SSe8 (P1) | PBE+D3(BJ) (remark: doubtful: the cell and its end members may not have kept one structure) | ΔH_mix from the P3121 end members Se and S: 10.73 meV/atom
SSe2 (C2) | SCAN (remark: doubtful: it includes the strain energy of another functional's geometry) | ΔH_mix from the P3121 end members Se and S: 13.16 meV/atom